First-principles data

r2SCAN meta-GGA predicts that Si on Sb's site at the Al core of the 30° Shockley partial in AlSb in F-43m (Burgers vector 1/6⟨112⟩, line along ⟨110⟩, glide plane (111), core structure: glide set, with its core atoms paired along the line, one defect per 17.5 Å of line) has a d_min(Si–X) in bulk, X = any neighboring atom, charge state -1 of 2.46 Å and a net charge on the silicon atom from Löwdin population analysis, for the bulk defect with total charge -1 of -0.36 e.
r2SCAN meta-GGA predicts that Si on In's site at the In core of the Lomer edge dislocation in InP in F-43m (Burgers vector 1/2⟨110⟩, line along ⟨110⟩, glide plane (001), core structure: 5/7 ring, one defect per 16.7 Å of line) (remark: the crystal between the cell's cores is strongly sheared) has a nearest-neighbor distance of Si at the dislocation core, charge state +1 of 2.23 Å, a Löwdin Q(Si), core site, charge state +1 of 0.49 e, a separation between the most favourable binding site and the centre of the dislocation core in charge state +1 of 4.9 Å and an excess Voronoi volume, in the undecorated dislocation core, of the lowest-energy site for defect charge +1 of -9.2 %.